Formula	Case	Theory	Remark	Initial-state In 1s core-level shift (CLS) from the mean In binding energy in the defect-free film [eV]	Initial-state chemical shift of the In 1s XPS binding energy from the same atom's defect-free value [eV]
low-density a-InGaZnO₄ (ρ = 4.75 g/cm³)	In atom (neighbours O at 2.03, 2.12 and 2.16 Å; H at 1.71 Å; nearest metal Zn at 3.03 Å; 1.71 Å from the defect) at an O vacancy holding two H (charge +2; as one H on metal and a hydroxyl; the missing O was bonded to 2 In and 1 Zn; nearest metals In at 2.0 Å, Zn at 2.5 Å, Zn at 2.8 Å, Zn at 3.7 Å and Ga at 4.0 Å)	DFT (r2SCAN)	not checked against measurements; a learned potential made the glass; includes a lasting rearrangement of the glass; without the cell's charged background, about 0.2 eV higher per unit of positive charge; with the core hole its sign may differ	0.26	-0.07